First-principles data

Within r2SCAN meta-GGA, the Ge$_3$Mg$_2$O$_8$ (100) surface [#12] (14.6 Å film) is found to have a VBM depth below vacuum of 5.62 eV. the α-quartz O$_2$Si (0001) surface (9.1 Å film) was studied in r²SCAN+D3(BJ), where its VBM depth below vacuum equals 8.70 eV. As measured, O2Si (amorphous) has an ionisation energy of 9.4 eV. Within HSE06@PBE, a (10-10) slab of ClLi (about 14 Å thick, with Br for the outermost Cl) is found to have a VBM depth below vacuum of 7.68 eV. Within r2SCAN meta-GGA, the zinc-blende HgS (110) surface (22.9 Å film) is found to have a VBM depth below vacuum of 5.73 eV. Measurements on HgS (phase not stated) find an ionisation energy of 5.9 eV (photoelectric threshold). Within DFT (PBEsol), the trirutile-type MgO$_6$Ta$_2$ (001) surface (13.8 Å film) is found to have a VBM depth below vacuum of 7.47 eV. The (001) surface of monoclinic HfO2 [P21/c] (13.2 Å film) was studied in HSE06@PBE, where its VBM depth below vacuum equals 8.32 eV. Within DFT-LDA, a sheet of InBr3 [C2/m] (1 layer) is found to have a VBM depth below vacuum of 7.10 eV. Within DFT (PBEsol), a (010)-oriented surface of alumotantite (AlO$_4$Ta) (11.3 Å film) is found to have a VBM depth below vacuum of 7.12 eV.